{"formula": "YSc₂InN₄", "sg": "P4/mmm, tetragonal", "xc": "DFT-HSE06", "computed minimum direct band gap [eV]": 1.414}
{"formula": "Sc₂HfAu", "sg": "P4/mmm, tetragonal", "xc": "DFT-PBEsol", "heat of formation [eV atom⁻¹]": -0.39}
{"formula": "SnMgSe₂", "sg": "P6₃mc, hexagonal", "case": "[11̄00] axis strained by +1.6%, remaining dimensions unchanged", "xc": "rVV10", "lowest zone-center optical phonon frequency (negative if imaginary) [1/cm]": 18.77}
{"formula": "LaSF", "sg": "P6₃/mmc, hexagonal", "xc": "DFT-r2SCAN", "remark": "without LO-TO splitting", "highest phonon wavenumber at q = 0 (without LO–TO splitting) [1/cm]": 328}
{"formula": "ZrWSn₂Se₈", "sg": "C2/m, monoclinic", "xc": "AM05", "remark": "doubtful: it includes the strain energy of another functional's geometry", "heat of formation [eV atom⁻¹]": -0.52}
{"formula": "TiPt₂Ag", "sg": "I4/mmm, tetragonal", "xc": "PET-OMat-S (machine-learned potential)", "bulk modulus B0 [GPa]": 196}
{"formula": "CdBi₂SiN₄", "sg": "I4̄2m, tetragonal", "case": "under an applied pressure of 10 GPa", "xc": "DFT-r2SCAN", "mean atomic volume [Å³ per atom]": 15.0}
{"formula": "BeTe", "sg": "Cmc2₁, orthorhombic", "xc": "DFT-r2SCAN", "lattice constant a [angstrom]": 3.991, "b lattice parameter [angstrom]": 6.907, "cell length c [angstrom]": 6.590, "density ρ [g/cm3]": 4.995, "average nearest-neighbor distance [angstrom]": 2.449, "mean Be–neighbor distance (4 nearest neighbors) [angstrom]": 2.452, "experiment": "BeTe (zincblende, F-43m): density = 5.09 g/cm³ (calculated (X-ray) density)"}
{"formula": "ordered Mg₀.₅Hg₀.₅Se", "sg": "Pmn2₁, orthorhombic", "xc": "DFT-r2SCAN", "mean atomic volume [Å³ per atom]": 25.7}
{"formula": "Ni₂CuSn", "sg": "I4/mmm, tetragonal", "xc": "DFT-PBEsol", "heat of formation [eV atom⁻¹]": -0.17}
{"formula": "Lu₂MoO₆", "sg": "I4̄2m, tetragonal", "xc": "TASK", "electron effective mass m* [mₑ]": 3.46}
{"formula": "β-WB", "case": "[010] axis strained by +2.4%, remaining dimensions unchanged", "xc": "DFT-PBEsol", "average DOS within approximately ±0.2 eV of the Fermi level [states/eV per atom]": 0.419, "Fermi velocity averaged over the Fermi surface [10⁵ m/s]": 6.527, "energy relative to the unstrained structure [meV/atom]": 9.247, "σ (uniaxial, tension positive) [GPa]": 11.63}
{"formula": "Ir₃PtAl₄", "sg": "Pmmm, orthorhombic", "xc": "PET-OMat-S (machine-learned potential)", "bulk modulus B0 [GPa]": 213}
{"formula": "CuSbS", "sg": "Pmn21", "xc": "DFT-HSE06", "remark": "without LO-TO splitting", "highest phonon wavenumber at q = 0 (without LO–TO splitting) [1/cm]": 315}
{"formula": "MgCu₂SnTe₄", "sg": "I4̄2m, tetragonal", "xc": "r2SCAN+rVV10", "mean atomic volume [Å³ per atom]": 29.5}
{"formula": "In2Al3P5", "sg": "R3m", "xc": "DFT-r2SCAN", "remark": "doubtful", "κl,avg (300 K) [W m⁻¹ K⁻¹]": 33.87, "phonon thermal conductivity along the c-axis at 300 K [W m⁻¹ K⁻¹]": 17.56, "κl,avg (300 K, no isotope scattering) [W m⁻¹ K⁻¹]": 33.97}
{"formula": "ZnSi", "sg": "Pnma, orthorhombic", "case": "at the lattice parameters of MgSi", "xc": "BLYP", "average DOS within approximately ±0.4 eV of the Fermi level [states/eV per atom]": 0.293}
{"formula": "BSe", "sg": "R-3m", "xc": "DFT (LDA)", "mean atomic volume [Å³ per atom]": 15.8}
{"formula": "CaAl₂P₂", "sg": "R3̄m, rhombohedral", "xc": "DFT-r2SCAN", "mean atomic volume [Å³ per atom]": 21.4}
{"formula": "MgZn₂SeTe₂", "sg": "Imm2, orthorhombic", "xc": "DFT-PBEsol", "mean atomic volume [Å³ per atom]": 27.5}
{"formula": "ordered In₀.₆Al₀.₄P₀.₆As₀.₄", "sg": "Imm2, orthorhombic", "case": "(001) plane strained biaxially by +2%", "xc": "PET-MAD-S 1.6 (machine-learned potential)", "lowest zone-center optical phonon frequency (negative if imaginary) [1/cm]": 50.26}
{"formula": "Fr₂KInH₂F₄", "sg": "I4/mmm, tetragonal", "xc": "PET-MAD-S 1.6 (machine-learned potential)", "lowest zone-center optical phonon frequency (negative if imaginary) [1/cm]": 43.58}
{"formula": "CoNi₃Ga₄Ge₄", "sg": "I4̄2m, tetragonal", "case": "[110] axis strained by -3.6%, remaining dimensions unchanged", "xc": "DFT-r2SCAN", "remark": "without LO-TO splitting", "highest phonon wavenumber at q = 0 (without LO–TO splitting) [1/cm]": 284}
{"formula": "MoRuAl", "sg": "I4mm", "xc": "PET-MAD-S 1.6 (machine-learned potential)", "remark": "without LO-TO splitting", "highest phonon wavenumber at q = 0 (without LO–TO splitting) [1/cm]": 338}